DFT results

formula & space group & system & functional & remark & result \\
\hline
CaMgC$_{3}$ & Pmn2$_{1}$ & - & Hartree-Fock & - & mean atomic volume 16 Å³/atom \\
Ba$_{2}$Ga$_{3}$Si & P-6m2 & neutral Ga vacancy (site 1 of 3), 24-atom cell, chemical potentials of the pure elements & HSE06 & doubtful: it includes the strain energy of another functional's geometry & formation energy 1.6 eV \\
MnPd2Ga & P4/mmm & - & BEEF-vdW & - & near-Fermi-level density of states (DOS, window half-width ≈ 0.4 eV) 0.540 states/eV per atom; spin polarization around the Fermi energy -58.93 %; maximum site-projected spin moment 3.823 Bohr magnetons \\
Y2PtAs2 & P63mc & - & PET-OMAD-S (machine-learned potential) & - & second-order elastic constant C$_{44}$ 51.62 GPa; ν$_{H}$ 0.295; isotropic aggregate V$_{P}$ 4.366 km s⁻¹; polycrystalline shear wave velocity 2.355 km s⁻¹; Debye temperature derived from elastic moduli 281.5 K \\